DFT results

Formula & Space group & Theory & K0 [GPa] \\
\hline
CaLa3Si8 & P-4m2 & r²SCAN & 77 \\
La4ON2 & R-3m & GGA-PBEsol & 67 \\
GaSbO₄ & Cmmm, no. 65 & r²SCAN & 210 \\
Li₂ErCuBr₆ & C2, no. 5 & r2SCAN+rVV10 & 17 \\
ZrMoP & P6̄2m, no. 189 & r²SCAN & 206 \\
TiCo₆Ni & Fm3̄m, no. 225 & r²SCAN & 186 \\
sulvanite-type Cu₃VSe₄ & - & r2SCAN+rVV10 & 43 \\
Ru₅Ir₄ & I4/mmm, no. 139 & r²SCAN & 357 \\
Sc₅Pd₄Si₆ & Immm, no. 71 & r2SCAN+rVV10 & 135 \\
CuPt-ordered GaAlAs2 & R3m & r2SCAN+rVV10 & 76 \\
TiNi4P2 & P42/mnm & r²SCAN & 208 \\
CuNi₃O₆ & P1̄, no. 2 & r²SCAN & 110 \\
GdCuO₂ & R3̄m, no. 166 & r²SCAN & 123 \\
Y₃ScS₆ & R3̄, no. 148 & r2SCAN+rVV10 & 74 \\
Rb₂Te₂ & P6̄2m, no. 189 & r2SCAN+rVV10 & 14 \\
Mg₂Ir₂Ge & C2/c, no. 15 & r²SCAN & 117 \\